r2SCAN+D3(BJ) gives C$_{6}$H$_{5}$I$_{2}$N (P2$_{1}$2$_{1}$2$_{1}$, no. 19) a longest distance from H to its first shell of neighbours of 1.084 Å. r2SCAN+D3(BJ) gives C$_{3}$H$_{6}$NSb (C2/c, no. 15) (P = 3 GPa) a longest distance from H to its first shell of neighbours of 1.085 Å and a change in volume of -15.52 %. r2SCAN+D3(BJ) predicts that C$_{6}$H$_{4}$ClNO$_{2}$ (P1, no. 1) (P = 4 GPa) has a longest distance from H to its first shell of neighbours of 1.083 Å and a change in volume of -15.39 %. r2SCAN+D3(BJ) gives C$_{9}$H$_{5}$N (P-1, no. 2) ((001) biaxial strain, ε = -0.75%) a longest distance from H to its first shell of neighbours of 1.085 Å and a strain normal to the (001) plane of 0.496 %. HSE06+D3 predicts that C10H14O4Pt (P-1) (at 1.5 GPa) has a longest distance from H to its first shell of neighbours of 1.092 Å and a change in volume of -8.887 %. HSE06+D3 predicts that C$_{5}$H$_{9}$NO$_{6}$S (P-1, no. 2) (+1.5% uniaxial deformation along [001]) has a longest distance from H to its first shell of neighbours of 1.339 Å and a mean transverse strain of -0.265 %. rVV10 gives C6H8Al2O4 (P-1) (+1% uniaxial strain along [001]) a longest distance from H to its first shell of neighbours of 1.097 Å and a mean transverse strain of -0.350 %. HSE06+D3 gives C$_{6}$H$_{16}$O$_{14}$ (P-1, no. 2) a longest distance from H to its first shell of neighbours of 1.001 Å. HSE06+D3 predicts that C$_{20}$H$_{16}$Br$_{2}$ (P-1, no. 2) (P = 4.5 GPa) has a longest distance from H to its first shell of neighbours of 1.082 Å and a change in volume of -19.52 %. HSE06+D3 predicts that C$_{4}$H$_{7}$BrClNS$_{2}$ (Cc, no. 9) (P = 0.5 GPa) has a longest distance from H to its first shell of neighbours of 1.094 Å and a change in volume of -3.810 %. r2SCAN+D3(BJ) predicts that C$_{16}$H$_{8}$N$_{2}$ (P-1, no. 2) (P = 2 GPa) has a longest distance from H to its first shell of neighbours of 1.081 Å and a change in volume of -10.33 %. rVV10 predicts that C$_{7}$H$_{6}$ClNO$_{4}$S (P-1, no. 2) has a longest distance from H to its first shell of neighbours of 1.099 Å. rVV10 gives C$_{48}$H$_{20}$Cl$_{4}$ (P-1, no. 2) (P = 2 GPa) a longest distance from H to its first shell of neighbours of 1.090 Å and a change in volume of -9.702 %. rev-vdW-DF2 predicts that H$_{2}$MnO$_{2}$ (C2/m, no. 12) ((001) biaxial strain, ε = -1%) has a longest distance from H to its first shell of neighbours of 0.980 Å and a strain normal to the (001) plane of 0.758 %. rVV10 predicts that C$_{36}$H$_{32}$O$_{4}$ (P-1, no. 2) (P = 1 GPa) has a longest distance from H to its first shell of neighbours of 1.099 Å and a change in volume of -6.027 %. r2SCAN+D3(BJ) gives C$_{6}$NH$_{6}$Br$_{3}$ (P2$_{1}$/m, no. 11) ((001) biaxial strain, ε = -3%) a longest distance from H to its first shell of neighbours of 1.085 Å.